First-principles data

M-phase (P21/c) Hf<sub>0.5</sub>Zr<sub>0.5</sub>O<sub>2</sub> (110) film with 8 layers of metal ions and vacuum on both sides, alternating Hf and Zr planes, 3 O per surface per 38 Å² cell replaced by 2 F each by r2SCAN+rVV10 (remark: not checked against measurements) => effective coordination number in cation layer 1, counted from the surface with the higher vacuum level 5.6, effective coordination number in cation layer 2, counted from the surface with the higher vacuum level 7.4, effective coordination number in cation layer 3, counted from the surface with the higher vacuum level 6.7, effective coordination number in cation layer 4, counted from the surface with the higher vacuum level 6.7, effective coordination number in cation layer 5, counted from the surface with the higher vacuum level 6.7, effective coordination number in cation layer 6, counted from the surface with the higher vacuum level 6.7
a free-standing (101) film of 8 cation layers cut from polar orthorhombic (Pca21) ZrO2, polar axis c, with 2 × (OH⁻ added on the positive face and H⁺ added on the negative face) per 37 Å² cell by r2SCAN+rVV10 (remark: not checked against measurements; it may have no barrier to the lower form; only metastable) => cation layer 1 effective coordination number (layers numbered from the +P face) 4.9, cation layer 2 effective coordination number (layers numbered from the +P face) 6.5, cation layer 3 effective coordination number (layers numbered from the +P face) 7.0, cation layer 4 effective coordination number (layers numbered from the +P face) 6.8, cation layer 5 effective coordination number (layers numbered from the +P face) 6.6, cation layer 6 effective coordination number (layers numbered from the +P face) 6.8
a free-standing (100) film of 6 cation layers cut from brookite (Pbca) TiO2, indexed on a 9.2 × 5.4 × 5.1 Å cell, with 1 × (O replaced by 2 Cl) on each face per 28 Å² cell by r2SCAN+rVV10 (remark: not checked against measurements) => effective co-ordination number of cation layer 1, counting inwards from each face and averaging the two 5.1, effective co-ordination number of cation layer 2, counting inwards from each face and averaging the two 5.9, effective co-ordination number of cation layer 3, counting inwards from each face and averaging the two 5.8
M-phase (P21/c) HfO<sub>2</sub> (001) film with 2 layers of metal ions and vacuum on both sides, H<sub>2</sub>O uptake: 2 per 26 Å² per face by r2SCAN+rVV10 (remark: not checked against measurements) => effective co-ordination number of cation layer 1, counting inwards from each face and averaging the two 6.6